{"formula": "4H-SiC", "sg": "P63mc", "case": "O–S complex (O_C–S_C), 4H polytype, charge +1, spin 1/2, on the hexagonal site of C and the hexagonal site of C, about C1 symmetry, nucleus: Si with 1 O at 1.77 Å and 3 C at 1.84 to 1.88 Å, 3.22 Å from the atom with the most spin", "xc": "r2SCAN on HSE06 geometries", "remark": "probably depends on the cell's size; sensitive to the k-mesh; rough, as it's sensitive to the k-mesh; the isotropic part lacks core polarization", "Si-29 contact hyperfine constant [MHz]": -54.1, "anisotropic ²⁹Si hyperfine constant b (A∥ = a + 2b) [MHz]": -1.22}